When AlBAs2 (R3m) is calculated with r2SCAN, the mean atomic volume is 18.2 Å3/atom.

We ran LDA on Na2LiInCl6 (R3) (remark: doubtful) and found that its harmonic mean of the directional hole effective masses is 1.849 mₑ.

When As4Se3 (R-3m) (-0.75% uniaxial strain along [1-100]) is calculated with r2SCAN+D3(BJ), the frequency of the lowest Γ-point optical mode (negative values denote imaginary frequencies) is 24.79 cm^-1.

We ran rVV10 on ScOBr (Imma) and found that its frequency of the lowest Γ-point optical mode (negative values denote imaginary frequencies) is 42.27 cm^-1.

We ran r2SCAN+D3(BJ) on Al4SeS3 (Cm) and found that its frequency of the lowest Γ-point optical mode (negative values denote imaginary frequencies) is 75.23 cm^-1.

When Mg4ZnCd3In4 (P-43m) is calculated with PBEsol, the formation energy is -0.03 eV per atom.

When MgZnS2 (R3m) (-1.5% biaxial strain in the (0001) plane) is calculated with TM, the mean atomic volume is 20.4 Å3/atom.

When Ge7Si3 (Imm2) is calculated with vdW-DF3-opt2, the harmonic mean of the directional hole effective masses is 0.085 mₑ.

We ran PET-OMat-S (machine-learned potential) on Ag2ZnSnS4 (I-42m) and found that its mean atomic volume is 23.5 Å3/atom.

We ran optB88-vdW on Sc3Sb2S (Immm) and found that its calculated energy gap is 0.00 eV.

We ran PBEsol on VNbMoP3 (R3) (-1.6% biaxial strain in the (0001) plane) (remark: without LO-TO splitting) and found that its top zone-centre optical mode is 424 cm^-1.

When ScPt5P (P4/mmm) is calculated with HSE06, the frequency of the lowest Γ-point optical mode (negative values denote imaginary frequencies) is 75.26 cm^-1.

We ran rVV10 on Pt2Si (Immm) and found that its average DOS within approximately ±0.2 eV of the Fermi level is 0.412 states/eV per atom and its Fermi-surface average of vF is 6.956 10⁵ m/s.

We ran BEEF-vdW on Hg2Zn3Se4Te (R3m) and found that its mean atomic volume is 28.3 Å3/atom.

We ran WC on MgPt6Cu (Fm-3m) and found that its formation energy is -0.33 eV per atom.

When Mg2BeSTe2 (Imm2) is calculated with PBEsol, the GH is 15.79 GPa, the VRH-averaged elastic modulus E is 42.81 GPa, the Hill-averaged Poisson ratio is 0.355, the polycrystalline longitudinal elastic wave velocity vl is 4.355 km/s and the transverse wave speed cT in a polycrystalline solid is 2.062 km/s.

We ran HSE06 on Mg2Cd3Se3S2 (Cm) and found that its calculated energy gap is 2.40 eV.

We ran HSE06 on Ba2SnPbO6 (C2/m) and found that its mean atomic volume is 14.8 Å3/atom.

When Al2Sn2Se3S (Fmm2) is calculated with r2SCAN, the calculated energy gap is 0.00 eV.

When CsCdBiBr6 (P312) is calculated with SOGGA, the elastic stiffness constant C33 is 11.97 GPa, the elastic stiffness constant C44 is 4.83 GPa, the Hill-averaged Poisson ratio is 0.350, the polycrystalline longitudinal elastic wave velocity vl is 2.033 km/s, the transverse wave speed cT in a polycrystalline solid is 0.977 km/s and the elastic Debye temperature θD is 95.34 K.

We ran rMS-RPBEl on Rh3Pd3Zn3InGa2 (Cmm2) (at 4 GPa) and found that its average DOS within approximately ±0.4 eV of the Fermi level is 0.329 states/eV per atom.

We ran MACE-MPA-0 (machine-learned potential) on TiS (P63/mmc) (-0.8% biaxial strain in the (10-10) plane) and found that its frequency of the lowest Γ-point optical mode (negative values denote imaginary frequencies) is 203.2 cm^-1.

When SnSi2CGe2 (Imm2) is calculated with HSE06, the average DOS within approximately ±0.2 eV of the Fermi level is 0.093 states/eV per atom.

When Ga2Al3As5 (Cm) (at 2 GPa) is calculated with r2SCAN (remark: without LO-TO splitting), the top zone-centre optical mode is 383 cm^-1.

When BaSrAl2Ga2O8 (P-3) is calculated with r2SCAN+D4, the mean atomic volume is 13.9 Å3/atom.

When ZrPdNiSn (F-43m) is calculated with RPA@r2SCAN, the formation energy is -0.65 eV per atom.

We ran r2SCAN on TaMo3Au2 (Amm2) (remark: without LO-TO splitting) and found that its top zone-centre optical mode is 230 cm^-1.

When LaInO3 (P63/mmc) (+1.2% biaxial strain in the (0001) plane) is calculated with WC, the calculated energy gap is 2.23 eV.

As measured, InBi (P4/nmm) has a thermal conductivity of 0.011 W/(cm K). We ran PBEsol on InBi (F-43m) (remark: doubtful: two programs disagree under PBEsol) and found that its κl,avg (300 K) is 6.395 W/(m K) and its average lattice thermal conductivity of the isotopically pure crystal at 300 K is 6.398 W/(m K).

We ran HSE12s on cubic Laves phase HfNi2 and found that its calculated energy gap is 0.00 eV.

We ran PBEsol on WCu2Ni (P4/mmm) (remark: without LO-TO splitting) and found that its top zone-centre optical mode is 225 cm^-1.

We ran LDA on BaZrWO6 (P312) (remark: doubtful: it includes the strain energy of another functional's geometry) and found that its formation energy is -3.19 eV per atom.